{"formula": "CsSrMnCrN4", "sg": "Pbcm", "xc": "DFT-r2SCAN", "energy of formation [eV/atom]": -0.68}
{"formula": "α-O₈Pb₃V₂", "xc": "DFT-r2SCAN", "density [g/cm³]": 7.11, "energy above competing phases [meV/atom]": -4, "cohesive energy [eV/atom]": 5.19}
{"formula": "CrO₆TaTi", "sg": "Pc", "xc": "r²SCAN+U", "remark": "the magnetic order is undecided", "largest atomic moment [μB]": 2.43, "magnetisation [T]": 0.37, "lead of parallel spins over the best other order [meV per magnetic atom]": -1}
{"formula": "Bi₄Hf₄LiRe₁₆Ta₁₄", "sg": "Amm2", "xc": "DFT-r2SCAN", "density [g/cm³]": 16.33, "energy above competing phases [meV/atom]": 27, "cohesive energy [eV/atom]": 7.31, "states at Fermi level [per eV per atom]": 0.29}